Crystal & Space group & Functional & Remark & Formation energy referenced to the I4/mcm phases of Ca2Ag and Ca2Zn [meV atom⁻¹] \\
\hline
Ca8ZnAg3 & P422 & PBEsol & doubtful: the cell and its end members may not have kept one structure & -0.547 \\